First-principles data

Task: estimate the PBEsol result for anti-site disordering in tetragonal MoSi₂ (I4/mmm) (S = 0.50, where S = 1 is full order and S = 0 a random alloy, magnetic moments started ferromagnetic) (remark: the lattice partly rebuilt itself on relaxing; a cell changed shape, which a film might not allow; relaxed without spin).
Answer: typical nearest-neighbour Mo–Mo separation 2.88 Å, typical nearest-neighbor distance from Mo to Si 2.48 Å and typical nearest-neighbour Si–Si separation 2.47 Å

Q: What does PBEsol give for Mo randomly substituted for Ti in cubic TiN (Fm3̄m) (12.0 defects per 100 lattice sites, i.e. 24% of the Ti sublattice)?
A: The typical nearest-neighbour Mo–Mo separation is 2.74 Å, the typical nearest-neighbor distance from Mo to Ti is 2.80 Å, the typical nearest-neighbor distance from Mo to N is 2.11 Å, the typical nearest-neighbour Ti–Ti separation is 2.93 Å, the typical nearest-neighbor distance from Ti to N is 2.06 Å and the typical nearest-neighbour N–N separation is 2.90 Å.